Relaxed structures from a DFT study of Ni on Ga's site at the As core of the Frank partial of vacancy type in GaAs (F-43m)

They can include metastable forms and reference structures, such as a clean host or a free molecule. Learned potentials proposed many of the starting structures, and made any amorphous part.

The defect in the dipole's cell (As308Ga307Ni, net moment 1.6 μB), relaxed in r2SCAN:
616
Lattice="21.3215 -21.2769 -1.8854 20.0624 21.2769 1.9412 0 0 16.0337" pbc="T T T"
Ga 26.288 -11.037 0.03
As 26.289 -8.579 0.034
Ga 28.536 -7.613 0.007
As 33.07 -7.45 0.033
Ga 7.865 -6.631 0.042
As 28.508 -5.204 0.023
Ga 24.005 -4.543 0.042
As 7.911 -4.176 0.031
Ga 30.555 -3.881 0.035
As 35.282 -3.734 0.05
Ga 10.272 -3.588 -0.047
Ga 3.362 -2.953 0.03
As 24.099 -2.108 0.039
Ga 29.54 -1.697 0.037
Ga 26.363 -1.222 0.022
As 3.511 -0.471 0.044
As 37.716 -0.355 0.049
As 19.113 -18.344 0.091
Ga 21.504 -17.585 0.092
As 21.589 -15.12 0.073
Ga 23.949 -14.344 0.058
Ga 16.95 -14.104 0.077
As 23.971 -11.877 0.051
As 17.002 -11.638 0.071
Ga 19.349 -10.952 0.066
Ga 12.431 -10.403 0.077
As 19.378 -8.501 0.064
As 12.443 -7.949 0.088
Ga 21.7 -7.756 0.053
Ga 14.812 -7.388 0.059
Ga 35.275 -6.26 0.052
As 21.705 -5.31 0.054
As 14.839 -4.957 0.061
Ga 17.185 -4.329 0.068
Ga 37.643 -2.851 0.055
As 17.236 -1.909 0.091
Ga 19.552 -1.173 0.068
Ga 12.62 -0.609 0.087
Ga 14.938 2.111 0.216
As 12.588 1.737 0.856
Ga 9.466 7.582 1.794
As 7.233 -0.65 1.906
As 7.357 6.209 1.947
As 14.09 7.656 1.924
As 9.531 10.041 1.878
As 16.306 11.026 1.95
Ga 11.683 11.337 1.914
Ga 27.459 -14.279 2.039
As 27.472 -11.777 2.045
Ga 29.685 -10.618 2.018
As 29.759 -8.154 2.033
Ga 25.148 -7.766 2.041
Ga 31.892 -6.783 2.042
As 25.147 -5.314 2.043
Ga 27.406 -4.386 2.026
As 31.888 -4.269 2.04
As 4.513 -3.836 2.03
Ga 6.899 -3.127 2.027
Ga 34.059 -2.933 2.047
As 27.725 -1.955 2.03
Ga 22.991 -1.247 2.047
As 34.07 -0.305 2.041
Ga 4.878 0.294 2.007
Ga 31.879 0.992 2.03
As 22.986 1.181 2.044
Ga 25.294 1.954 2.031
As 4.996 2.811 2.006
As 32.159 3.476 2.021
Ga 7.405 3.633 1.988
Ga 34.546 4.029 2.024
As 25.3 4.362 2.021
As 18.532 4.523 2.044
Ga 27.648 4.928 2.019
Ga 20.82 5.304 2.025
As 34.654 6.517 2.013
As 27.724 7.361 2.004
As 20.843 7.742 1.992
Ga 30.105 7.865 2.007
Ga 23.157 8.482 1.995
Ga 16.334 8.584 1.963
As 30.123 10.321 1.998
As 23.186 10.923 1.981
Ga 25.526 11.607 1.987
Ga 18.612 11.867 1.964
As 25.563 14.05 1.976
As 18.638 14.323 1.955
Ga 20.979 15.106 1.965
As 21.05 17.564 1.958
As 22.692 -18.409 2.101
Ga 17.945 -17.494 2.094
As 25.124 -15.151 2.068
As 18.067 -15.014 2.081
Ga 20.43 -14.282 2.078
As 20.481 -11.817 2.069
As 13.547 -11.338 2.071
Ga 22.818 -11.049 2.057
Ga 15.901 -10.718 2.074
As 22.84 -8.589 2.055
As 15.92 -8.267 2.074
As 8.957 -7.567 2.053
Ga 18.268 -7.624 2.069
Ga 11.306 -6.956 2.062
As 18.29 -5.187 2.072
As 11.316 -4.478 2.058
Ga 20.605 -4.454 2.06
Ga 13.722 -4.108 2.066
As 20.683 -2.017 2.062
As 13.687 -1.713 2.062
Ga 16.065 -1.074 2.079
Ga 38.96 0.452 2.051
As 16.248 1.317 2.092
Ga 18.514 2.092 2.062
Ga 13.979 5.259 2.126
As 11.557 4.752 2.525
As 12.734 1.499 3.38
As 10.848 6.887 3.664
Ga 12.895 8.28 3.906
As 12.891 10.714 3.924
As 15.149 14.251 3.944
As 17.506 17.599 3.948
As 19.977 20.876 3.947
Ga 26.274 -11.036 4.049
As 26.28 -8.576 4.05
As 12.446 -7.937 4.042
Ga 28.511 -7.579 4.029
As 33.075 -7.466 4.043
As 28.495 -5.18 4.039
Ga 24.009 -4.544 4.049
Ga 30.553 -3.878 4.042
As 35.282 -3.735 4.05
Ga 3.362 -2.956 4.021
Ga 29.539 -1.695 4.021
Ga 26.365 -1.227 4.045
As 3.52 -0.474 3.986
Ga 1.181 0.393 3.991
As 30.537 0.499 4.039
Ga 35.365 0.515 4.037
As 26.398 1.154 4.044
Ga 21.856 2.019 4.049
Ga 15.027 2.113 4.026
As 8.548 2.609 4.032
As 35.622 3.047 4.032
Ga 3.769 3.643 3.985
As 28.737 4.119 4.042
As 21.911 4.453 4.037
Ga 31.127 4.478 4.038
Ga 24.219 5.194 4.041
Ga 17.425 5.346 4.045
As 31.212 6.937 4.017
Ga 33.578 7.479 4.02
As 24.271 7.623 4
As 17.436 7.78 3.987
Ga 26.612 8.278 3.987
Ga 19.732 8.587 3.997
As 26.641 10.711 3.985
As 19.748 11.035 3.975
Ga 29.017 11.253 4
Ga 15.13 11.773 3.952
Ga 22.074 11.8 3.982
As 22.121 14.254 3.971
Ga 24.475 14.974 3.98
Ga 17.468 15.131 3.956
Ga 19.877 18.4 3.956
As 19.114 -18.345 4.102
Ga 21.505 -17.588 4.105
As 21.586 -15.123 4.086
Ga 23.943 -14.347 4.075
Ga 16.949 -14.11 4.083
As 23.963 -11.88 4.065
As 17.002 -11.643 4.076
Ga 19.35 -10.954 4.073
Ga 12.438 -10.391 4.059
As 19.379 -8.502 4.071
Ga 21.702 -7.758 4.061
Ga 14.811 -7.369 4.084
Ga 7.858 -6.629 4.056
Ga 35.276 -6.263 4.057
As 21.708 -5.312 4.062
As 14.833 -4.932 4.091
Ga 17.184 -4.324 4.077
As 7.897 -4.162 4.053
Ga 37.642 -2.85 4.062
As 24.1 -2.11 4.053
As 17.236 -1.904 4.065
Ga 19.551 -1.166 4.056
Ga 12.694 -0.788 4.129
As 37.714 -0.354 4.053
Ga 8.218 0.093 4.079
As 19.556 1.264 4.092
As 15.164 4.508 4.085
Ga 10.265 -3.642 4.168
Ga 11.014 3.095 4.24
As 10.34 -1.224 4.803
Ga 28.615 1.828 4.799
Ga 9.558 7.322 5.788
As 9.598 9.877 5.834
As 7.348 6.145 5.901
As 13.992 7.528 5.94
Ga 11.683 11.31 5.926
Ga 27.499 -14.315 6.05
As 27.489 -11.804 6.038
Ga 29.715 -10.668 5.957
As 29.773 -8.187 6.005
Ga 31.89 -6.783 6.039
Ga 27.404 -4.377 6.046
As 31.888 -4.265 6.046
As 4.471 -3.849 6.038
As 27.742 -1.949 6.045
As 34.131 -0.335 6.05
Ga 4.671 0.33 6.024
Ga 31.938 0.872 6.04
Ga 25.221 1.914 6.038
As 4.957 2.815 6
As 32.157 3.412 6.03
Ga 7.382 3.59 6.009
Ga 34.532 4.02 6.035
As 25.341 4.344 6.027
Ga 27.672 5.063 6.024
Ga 20.804 5.294 6.042
As 34.652 6.508 6.026
As 27.71 7.46 6.011
As 20.855 7.735 5.998
Ga 30.109 7.884 6.015
Ga 16.248 8.517 5.981
Ga 23.167 8.484 6.002
As 30.132 10.337 6.007
As 23.188 10.924 5.988
As 16.282 10.981 5.962
Ga 25.532 11.589 5.995
Ga 18.591 11.845 5.975
As 25.562 14.039 5.988
As 18.629 14.307 5.963
Ga 20.972 15.099 5.97
As 21.048 17.56 5.961
As 22.699 -18.409 6.116
Ga 17.943 -17.493 6.103
As 25.141 -15.152 6.077
As 18.063 -15.013 6.091
Ga 20.425 -14.282 6.088
As 20.478 -11.817 6.079
As 13.537 -11.317 6.077
Ga 22.813 -11.047 6.069
Ga 15.9 -10.731 6.079
As 22.838 -8.587 6.066
As 15.922 -8.286 6.076
Ga 25.145 -7.759 6.053
As 8.971 -7.572 6.059
Ga 18.267 -7.629 6.076
Ga 11.358 -7.091 6.075
As 25.146 -5.309 6.056
As 18.287 -5.193 6.078
As 11.407 -4.665 6.078
Ga 20.601 -4.46 6.066
Ga 13.741 -4.009 6.099
Ga 6.84 -3.164 6.056
Ga 34.074 -2.949 6.055
As 20.656 -2.026 6.068
As 13.849 -1.565 6.138
Ga 22.968 -1.257 6.055
Ga 16.197 -1.032 6.088
As 6.931 -0.636 6.065
Ga 38.969 0.45 6.058
As 22.941 1.169 6.051
As 16.048 1.371 6.133
Ga 18.38 2.109 6.08
As 18.503 4.536 6.07
Ga 13.891 5.076 6.072
As 12.098 3.442 6.376
As 10.378 -1.191 7.334
Ga 28.615 1.83 7.273
As 10.704 6.861 7.847
Ga 12.826 8.2 7.938
As 12.874 10.665 7.936
Ga 26.288 -11.039 8.044
As 26.289 -8.58 8.049
Ga 28.535 -7.613 8.022
As 33.07 -7.453 8.049
As 28.508 -5.204 8.039
As 7.913 -4.168 8.047
Ga 10.277 -3.619 7.98
Ga 3.359 -2.957 8.046
Ga 26.361 -1.221 8.039
Ga 8.328 0.201 7.961
Ga 1.169 0.394 8.035
As 30.534 0.5 8.039
As 26.399 1.158 8.033
As 8.583 2.819 8.048
As 35.622 3.043 8.04
Ga 3.779 3.646 8.007
As 28.736 4.125 8.011
As 21.92 4.451 8.04
Ga 31.127 4.479 8.018
Ga 24.224 5.193 8.014
As 31.212 6.938 8.018
Ga 33.574 7.494 8.024
As 24.269 7.623 8.012
As 17.445 7.78 7.982
Ga 26.61 8.276 8.032
Ga 19.739 8.585 7.992
As 26.638 10.707 8.011
As 19.748 11.032 7.98
Ga 29.011 11.251 8.009
Ga 15.11 11.758 7.957
Ga 22.073 11.795 7.989
As 15.143 14.244 7.952
As 22.112 14.248 7.979
Ga 24.462 14.962 7.985
Ga 17.465 15.128 7.963
As 17.508 17.6 7.955
Ga 19.884 18.403 7.963
As 20.003 20.88 7.953
As 19.114 -18.345 8.11
Ga 21.504 -17.585 8.114
As 21.588 -15.121 8.091
Ga 23.947 -14.344 8.08
Ga 16.95 -14.104 8.095
As 23.971 -11.878 8.068
As 17.002 -11.638 8.087
Ga 19.349 -10.952 8.083
Ga 12.432 -10.404 8.093
As 19.378 -8.501 8.081
As 12.445 -7.95 8.104
Ga 21.7 -7.756 8.07
Ga 14.814 -7.39 8.075
Ga 7.866 -6.635 8.059
Ga 35.275 -6.261 8.068
As 21.705 -5.31 8.071
As 14.844 -4.959 8.076
Ga 24.004 -4.541 8.059
Ga 17.189 -4.328 8.084
Ga 30.554 -3.881 8.051
As 35.283 -3.734 8.067
Ga 37.644 -2.851 8.072
As 24.098 -2.107 8.057
As 17.24 -1.908 8.107
Ga 29.54 -1.696 8.053
Ga 19.554 -1.172 8.085
Ga 12.693 -0.598 8.11
As 3.503 -0.473 8.059
As 37.718 -0.355 8.066
Ga 35.368 0.513 8.062
As 19.563 1.259 8.054
Ga 21.86 2.017 8.055
As 15.105 4.522 8.118
Ga 17.381 5.349 8.08
Ga 14.947 2.117 8.235
Ga 10.725 4.347 8.164
As 12.595 1.733 8.893
Ga 9.472 7.567 9.807
As 14.09 7.656 9.942
As 9.533 10.029 9.893
Ga 11.684 11.332 9.93
Ga 29.685 -10.618 10.03
As 29.759 -8.154 10.047
Ga 27.405 -4.386 10.042
As 4.508 -3.836 10.049
As 27.724 -1.954 10.046
Ga 4.821 0.309 10.042
Ga 31.879 0.992 10.047
Ga 25.294 1.954 10.048
As 4.975 2.813 10.03
As 32.16 3.475 10.038
Ga 7.385 3.595 10.05
Ga 34.546 4.029 10.041
As 25.3 4.362 10.038
Ga 27.647 4.928 10.036
Ga 20.821 5.305 10.042
As 7.362 6.181 9.959
As 34.654 6.516 10.03
As 27.724 7.361 10.02
As 20.844 7.743 10.009
Ga 30.105 7.864 10.023
Ga 23.158 8.483 10.012
Ga 16.335 8.584 9.98
As 30.124 10.321 10.015
As 23.187 10.925 9.998
As 16.307 11.026 9.967
Ga 25.527 11.608 10.004
Ga 18.612 11.867 9.981
As 25.563 14.053 9.993
As 18.638 14.323 9.971
Ga 20.979 15.106 9.982
As 21.048 17.564 9.975
As 22.694 -18.41 10.123
Ga 17.945 -17.494 10.112
As 25.125 -15.153 10.087
As 18.067 -15.014 10.099
Ga 20.43 -14.282 10.097
Ga 27.463 -14.284 10.052
As 20.481 -11.817 10.086
As 27.473 -11.781 10.055
As 13.547 -11.338 10.087
Ga 22.818 -11.049 10.074
Ga 15.901 -10.718 10.091
As 22.84 -8.589 10.071
As 15.921 -8.268 10.091
Ga 25.148 -7.766 10.056
As 8.958 -7.567 10.07
Ga 18.269 -7.624 10.085
Ga 11.308 -6.963 10.078
Ga 31.892 -6.784 10.057
As 25.147 -5.314 10.059
As 18.291 -5.186 10.09
As 11.322 -4.483 10.083
Ga 20.605 -4.454 10.078
As 31.888 -4.269 10.056
Ga 13.729 -4.115 10.082
Ga 6.898 -3.163 10.055
Ga 34.059 -2.933 10.064
As 20.682 -2.017 10.081
As 13.699 -1.721 10.092
Ga 22.99 -1.246 10.065
Ga 16.074 -1.076 10.099
As 7.176 -0.651 10.054
As 34.071 -0.306 10.057
Ga 38.962 0.452 10.07
As 22.986 1.18 10.061
As 16.25 1.317 10.111
Ga 18.516 2.093 10.079
As 18.533 4.524 10.061
Ga 13.986 5.26 10.145
As 11.564 4.741 10.56
As 12.737 1.492 11.41
As 10.847 6.883 11.685
Ga 12.894 8.278 11.924
As 12.891 10.714 11.942
Ga 28.512 -7.579 12.043
Ga 3.363 -2.96 12.05
Ga 29.538 -1.695 12.036
As 3.524 -0.478 12.031
Ga 1.183 0.392 12.02
Ga 15.03 2.111 12.047
As 35.622 3.046 12.049
Ga 3.771 3.64 12.027
As 31.212 6.936 12.033
Ga 33.578 7.478 12.036
As 24.27 7.623 12.017
As 17.436 7.78 12.004
Ga 26.611 8.278 12.003
Ga 19.732 8.587 12.014
As 26.641 10.711 12.002
As 19.748 11.035 11.992
Ga 29.017 11.252 12.015
Ga 15.13 11.773 11.969
Ga 22.074 11.799 11.999
As 15.149 14.251 11.96
As 22.121 14.254 11.989
Ga 24.475 14.971 12
Ga 17.468 15.13 11.973
As 17.506 17.599 11.965
Ga 19.878 18.4 11.975
As 19.98 20.876 11.97
As 19.115 -18.345 12.12
Ga 21.506 -17.589 12.126
As 21.587 -15.123 12.103
Ga 23.946 -14.348 12.094
Ga 16.949 -14.109 12.1
As 23.964 -11.88 12.081
As 17.002 -11.643 12.093
Ga 19.35 -10.953 12.09
Ga 26.275 -11.037 12.061
Ga 12.438 -10.393 12.075
As 26.28 -8.576 12.063
As 19.379 -8.502 12.088
As 12.446 -7.94 12.06
Ga 21.703 -7.758 12.077
As 33.075 -7.463 12.06
Ga 14.811 -7.371 12.101
Ga 7.858 -6.633 12.075
Ga 35.277 -6.262 12.074
As 21.708 -5.312 12.079
As 28.495 -5.181 12.054
As 14.833 -4.934 12.111
Ga 24.009 -4.545 12.066
Ga 17.183 -4.325 12.095
As 7.897 -4.168 12.083
Ga 30.553 -3.879 12.058
As 35.282 -3.735 12.066
Ga 37.642 -2.85 12.08
As 24.1 -2.111 12.07
As 17.234 -1.905 12.089
Ga 19.549 -1.167 12.075
Ga 26.365 -1.227 12.062
As 37.714 -0.354 12.071
As 30.536 0.499 12.055
Ga 35.366 0.515 12.054
As 26.398 1.153 12.061
As 19.556 1.264 12.109
Ga 21.856 2.019 12.066
As 8.55 2.604 12.083
As 28.737 4.118 12.059
As 15.163 4.507 12.107
As 21.911 4.453 12.054
Ga 31.127 4.478 12.054
Ga 24.219 5.194 12.058
Ga 17.425 5.346 12.064
Ga 10.265 -3.643 12.19
Ga 12.686 -0.8 12.153
Ga 8.233 0.092 12.214
Ga 11.018 3.083 12.278
As 10.345 -1.239 12.843
Ga 28.615 1.828 12.815
Ga 9.55 7.337 13.807
As 9.597 9.886 13.849
As 7.347 6.16 13.916
Ga 11.683 11.314 13.943
Ga 29.714 -10.661 13.974
As 29.772 -8.182 14.021
As 4.982 2.807 14.025
As 32.156 3.412 14.047
As 25.341 4.343 14.044
Ga 27.672 5.062 14.04
As 34.652 6.508 14.043
As 13.993 7.53 13.959
As 27.71 7.459 14.028
As 20.855 7.734 14.015
Ga 30.108 7.883 14.031
Ga 16.248 8.518 13.998
Ga 23.167 8.483 14.019
As 30.131 10.336 14.023
As 23.187 10.922 14.006
As 16.282 10.982 13.979
Ga 25.532 11.588 14.012
Ga 18.591 11.846 13.992
As 25.561 14.037 14.007
As 18.628 14.308 13.98
Ga 20.972 15.098 13.989
As 21.048 17.559 13.979
As 22.705 -18.409 14.133
Ga 17.942 -17.493 14.12
As 25.145 -15.155 14.093
As 18.064 -15.012 14.108
Ga 20.426 -14.281 14.104
Ga 27.499 -14.303 14.065
As 20.479 -11.816 14.096
As 27.487 -11.795 14.054
As 13.536 -11.317 14.094
Ga 22.814 -11.046 14.085
Ga 15.899 -10.731 14.096
As 22.839 -8.586 14.083
As 15.921 -8.286 14.094
Ga 25.146 -7.761 14.069
As 8.97 -7.576 14.077
Ga 18.267 -7.629 14.093
Ga 11.356 -7.092 14.091
Ga 31.89 -6.781 14.056
As 25.147 -5.31 14.072
As 18.286 -5.194 14.096
As 11.403 -4.671 14.099
Ga 20.6 -4.461 14.083
Ga 27.405 -4.378 14.063
As 31.888 -4.264 14.063
Ga 13.733 -4.009 14.116
As 4.475 -3.854 14.059
Ga 6.84 -3.145 14.082
Ga 34.074 -2.948 14.071
As 20.655 -2.026 14.086
As 27.743 -1.95 14.062
Ga 22.968 -1.258 14.072
Ga 16.182 -1.035 14.11
As 34.13 -0.335 14.066
Ga 4.732 0.308 14.062
Ga 38.969 0.451 14.077
Ga 31.937 0.871 14.057
As 22.941 1.169 14.067
Ga 25.221 1.914 14.054
Ga 18.379 2.107 14.097
Ga 7.41 3.61 14.078
Ga 34.531 4.02 14.052
As 18.503 4.534 14.088
Ga 13.887 5.079 14.094
Ga 20.803 5.292 14.059
As 13.831 -1.566 14.167
As 6.99 -0.652 14.207
As 16.048 1.369 14.152
As 12.08 3.47 14.415
Ga 28.615 1.83 15.289
As 10.283 -1.17 15.382
As 10.699 6.883 15.865
Ni 8.373 0.262 15.961
As 26.399 1.158 16.05
Ga 3.792 3.638 16.023
As 28.736 4.125 16.028
Ga 31.127 4.48 16.035
Ga 24.224 5.192 16.031
As 31.211 6.939 16.035
Ga 33.574 7.494 16.041
As 24.268 7.622 16.029
As 17.444 7.778 15.999
Ga 12.825 8.205 15.955
Ga 26.609 8.275 16.048
Ga 19.738 8.584 16.009
As 12.874 10.669 15.953
As 26.637 10.706 16.028
As 19.747 11.03 15.997
Ga 29.011 11.249 16.026
Ga 15.11 11.759 15.974
Ga 22.071 11.794 16.006
As 15.143 14.245 15.969
As 22.111 14.245 15.997
Ga 24.461 14.961 16.005
Ga 17.465 15.129 15.98
As 17.508 17.6 15.972
Ga 19.884 18.402 15.982
As 20.002 20.879 15.975
Ga 1.179 0.394 16.052
As 30.534 0.5 16.056
Ga 35.367 0.513 16.079
As 19.562 1.258 16.071
Ga 21.859 2.016 16.072
As 8.633 2.811 16.076
As 35.622 3.044 16.056
As 15.104 4.518 16.136
As 21.919 4.45 16.057
Ga 17.378 5.347 16.097
Ga 10.652 4.381 16.172
